Simulation summary

| compound | space group | case | functional | remark | result |
|---|---|---|---|---|---|
| gold monoiodide (AuI) | P4_2/ncm | - | HSE06 hybrid DFT | - | computed bandgap 2.20 eV |
| ScPdP | Pnma | - | r2SCAN meta-GGA | - | ρ_calc 6.40 g/cm^3; E_hull (compound itself excluded from the hull) -58 meV atom⁻¹; crystal binding energy relative to isolated atoms 5.17 eV per atom; DOS at the Fermi level 0.03 per eV per atom |
| Zr3S4 | Cmmm | - | r2SCAN meta-GGA | - | average interband ε2 from 800 to 2500 nm 20.4; spectrally averaged (700–1350 nm) volume-normalised absorption of a small nanosphere in water 5.3 μm² per μm³; spectrally averaged (400–700 nm) volume-normalised absorption of a small nanosphere in water 40.3 μm² per μm³ |
| Mg6SiO8 | Fm-3m | - | HSE06 hybrid DFT | - | computed lowest direct bandgap 6.87 eV; ρ_calc 3.50 g/cm^3; E_hull (compound itself excluded from the hull) 39 meV atom⁻¹ |
| manganese(IV) selenite (Mn(SeO3)2) | P2_1/c | start: r²SCAN | spin-polarised G0W0@r2SCAN | - | E(lowest empty d) − E_CBM (G0W0, r2SCAN starting point) 0.00 eV |
| BaCd2O3 | Imm2 | - | r2SCAN meta-GGA | - | B0 100 GPa |
| ZnIn2SnP4 | I-4 | temperature: 300 | r2SCAN+rVV10 | - | lattice thermal conductivity along the most conductive direction at 300 K (BTE, r2SCAN) 40.96 W/m·K; Tr(κL)/3 of the isotopically pure material at 300 K (BTE, r2SCAN functional) 42.71 W/m·K; four-phonon (4ph) share of scattering among the phonons responsible for heat transport at 300 K from the Peierls–Boltzmann equation in r2SCAN 22.1 %; mean free path above which phonons carry half of the heat at 300 K (Boltzmann transport, r²SCAN) 507.4 nm; r2SCAN phonon thermal conductivity in the a direction at 300 K from Boltzmann transport theory 40.96 W/m·K; κ_lat,b (300 K, BTE, r2SCAN) 40.96 W/m·K |
| Ge2S3 | Pnma | - | r2SCAN+rVV10 | - | ΔEf -0.28 eV per atom |
| BiMn2O2(PO4) | Pnma | - | r2SCAN+U | - | magnetization M 0.00 Bohr magnetons per atom |
| Ga2AlAsTe3 | Cm | - | TASK | - | computed TASK band gap indirectness (E_dir − Eg) 0.00 eV |
| Heusler ScAu2Al | - | - | r2SCAN meta-GGA | - | shear modulus G 23 GPa; Young's modulus E 66 GPa |
| Ta5W4 | I4/mmm | - | r2SCAN meta-GGA | - | mean atomic volume 16.9 Å³ per atom |
| Pd2InSn2 | P4/mbm | - | Meep, on r2SCAN | - | wire-grid polarizer extinction ratio at 248 nm 23.6 dB; transmission of the wire grid at 248 nm 49 % |
| CdIn4As4Se | Cm | - | r2SCAN+rVV10 | - | ρ_calc 5.59 g/cm^3; E_hull (compound itself excluded from the hull) 18 meV atom⁻¹; crystal binding energy relative to isolated atoms 3.10 eV per atom |
| ordered HgTe0.5S0.5 | R3m | - | r2SCAN+rVV10 | - | shear modulus G 9 GPa; Young's modulus E 24 GPa |
| Cu2SiTe3 | Cc | - | r2SCAN meta-GGA | - | r2SCAN phonon thermal conductivity in the a direction at 300 K from Boltzmann transport theory 6.45 W/m·K; κ_lat,b (300 K, BTE, r2SCAN) 6.12 W/m·K; κph ∥ c (300 K, BTE, r2SCAN) 6.30 W/m·K; mean free path above which phonons carry half of the heat at 300 K (Boltzmann transport, r²SCAN) 123.4 nm; Tr(κL)/3 of the isotopically pure material at 300 K (BTE, r2SCAN functional) 6.35 W/m·K; Γ_4ph/Γ_total of heat-carrying phonons (r2SCAN, 300 K) 11.87 % |
| Co2Al2Si | P-3m1 | - | r2SCAN meta-GGA | - | mean atomic volume 12.6 Å³ per atom |
| Gd3ScO6 | Ia-3 | temperature: 300 | Boltzmann equation in PET-OMat, on a structure that the potential relaxed and DFT didn't | without scattering by spins | BTE-calculated LTC along the b axis at 300 K using a machine-learning force field (MLFF) 5.11 W/m·K; κL along c at 300 K (MLIP-BTE) 5.11 W/m·K |
| Sr2Si5N8 | Pmn2_1 | - | BSE on r2SCAN | - | linear dichroism at the N 1s absorption edge 2.09 Mb; E_CBM − E_peak for the first N K-edge XANES peak (BSE) -5.2 eV |
| In2Si2O7 | P21/c | (100) surface | r2SCAN meta-GGA | - | surface energy σ 1.31 J m-2 |
| LuZn3GaO6 | R3m | - | r2SCAN meta-GGA | - | shear modulus G 57 GPa; Young's modulus E 153 GPa |
| AgCrF6 | P-1 | - | r2SCAN+U | - | mean atomic volume 12.9 Å³ per atom |
| (10-10) hafnium indium carbide MAX phase surface | - | - | r2SCAN meta-GGA | - | surface energy σ 1.92 J m-2 |
| Sc4Pd3Cu | P4/mmm | - | PBEsol with the coupling to phonons | - | γ 15.17 mJ/(mol K²) |
| Cd3In2S6 | Cm | - | r2SCAN+rVV10 | - | mean atomic volume 25.6 Å³ per atom |
| ZnBe3Te4 | R3m | - | r2SCAN meta-GGA | - | ΔEf -0.47 eV per atom |
| Ge2SiAs3 | C2/m | - | r2SCAN+rVV10 | - | computed bandgap 0.86 eV |
| Bi4CdSe7 | P21/m | temperature: 300 | r2SCAN+rVV10 | - | κph ∥ c (300 K, BTE, r2SCAN) 0.49 W/m·K |
| sodium orthothioborate (Na3BS3) | C2/c | - | r2SCAN+rVV10 | - | magnetization M 0.00 Bohr magnetons per atom |
| tin(IV) selenate (Sn(SeO4)2) | C2/c | - | r2SCAN+rVV10 | - | ρ_calc 4.29 g/cm^3; E_hull (compound itself excluded from the hull) 133 meV atom⁻¹; crystal binding energy relative to isolated atoms 3.73 eV per atom |
| NiIr3 | I4/mmm | - | r2SCAN+rVV10 | - | computed bandgap 0.00 eV |
| Sr3P4 | Fdd2 | - | r2SCAN+rVV10 | - | B0 48 GPa |